Crystal	Space group	System	Functional	Remark	CBM depth below vacuum [eV]
Mg2Sc2MnS6	-	(110) film, about 10 Å thick (on the ordered crystal's own axes)	BLYP	-	3.71
Sr-Cu-Bi compound SrCuBi	R3m	(11-20) slab, 4.6 Å film	r2SCAN+SOC	-	2.35
Cd4HgSeTe4	Cm	(010) surface, 4.5 Å film	DFT (PBEsol)	-	3.55
Pt3S2Se4	-	2D form	DFT (PBEsol)	-	4.39
SnSi6C	Cm	(010) slab, 3.6 Å film	DFT (PBEsol)	-	4.27
MgSbSe2Br	C2/m	(010) slab, 7.9 Å film	HISS+SOC	-	3.84
K4NaAt5	R-3m	(11-20) surface, 10.0 Å film	mBEEF	-	2.26
HfTeSe4	C2/m	2D form, 2 layers	HSE06+D3	doubtful: the k-points may have missed a band edge, or a crossing of bands	4.44
CuBa2P2O8	C2/m	(001) slab, 6.6 Å film	r2SCAN meta-GGA	not the ground state	4.02
silver(I) fluoride (AgF)	P63/mmc	(10-10) slab, 13.2 Å film	HSE12	doubtful	4.96
Tl4ZrTe4 (thallium zirconium telluride)	C2/m	(110) slab, 4.0 Å film	HSE06 hybrid DFT	-	3.32
ordered Hf0.75Ti0.25SSe	Cm	2D form, 1 layer	r2SCAN+D3(BJ)	-	5.45
TlSe-type thallium monosulfide	-	(100) slab, 11.5 Å film	BLYP	-	4.41
In3Al2N2P3	Imm2	(010) surface, 7.7 Å film	TASK	-	3.59
ordered LaAs0.5Sb0.5	P4/mmm	(110) slab, 9.4 Å film	TASK	-	3.10
ordered Ga0.5Al0.5Bi	R3m	(11-20) slab, 11.2 Å film	DFT-LDA	-	4.17